First-principles data

- gaseous VCl3(OtBu), name: (tert-butoxo)trichlorovanadium: ωB97M-V//ωB97X-D3(BJ) V 3d share of the extra electron's orbital in the relaxed anion 72 %, Cl 3p share of the extra electron's orbital in the relaxed anion 17 %, O 2p share of the extra electron's orbital in the relaxed anion 7 %, share of the extra electron's orbital in the relaxed anion that lies outside the free atoms' occupied shells 4 %, root-mean-square radius of the extra electron's orbital in the relaxed anion 1.4 Å